DFT results

## lutetium indium gallium oxide LuInGa2O6 (No. 164), on the lattice of ScInGa2O6
HSE06 hybrid DFT results
calculated lowest direct bandgap: 4.072 eV